We ran r2SCAN on MoAs2 (C2/m) and found that its Mo 4d contribution to N(EF) in states per eV per Mo atom is 0.59, its As 4s contribution to N(EF) in states per eV per As atom is 0.027 and its As 4p contribution to N(EF) in states per eV per As atom is 0.13. When tetragonal Eu5Si3 (I4/mcm, No. 140) is calculated with r2SCAN, the average Bader charge of Eu is 1.10 e and the average Bader charge of Si is -1.84 e. When BaZnSn (P-6m2) is calculated with r2SCAN, the mean Ba Bader volume is 30.5 Å3, the mean Zn Bader volume is 24.9 Å3 and the mean Sn Bader volume is 39.7 Å3. We ran HSE06 on TlP4N7 (Pmn21) and found that its calculated minimum direct energy gap is 4.75 eV, its calculated energy gap including spin-orbit interaction is 4.54 eV and its calculated minimum direct band gap with spin-orbit coupling is 4.62 eV.